First-principles data

Q: What does HLE17 give for Cu substituting for Mg in CaMgTi2O6 in R3 (1 in 4)?
A: The total spin magnetic moment of the cell is 1 μB and the highest spin magnetic moment among all atomic sites is 0.541 μB.

Q: What does PET-OMat-S (machine-learned potential) give for orthorhombic ZnZr2Si in Amm2, orthorhombic (remark: without LO-TO splitting)?
A: The top zone-centre optical mode is 342 1/cm.

Task: estimate the hybrid DFT (HSE06) result for Zr substituting for Y in YScIr in P31m (1 in 9).
Answer: D(E) averaged from about 0.4 eV below to about 0.4 eV above EF 0.810 states/eV per atom

Q: What does hybrid DFT (HSE06) give for the (110) surface of IrRh2Pt in P4/mmm (7.6 Å film)?
A: The work function Φ is 5.45 eV.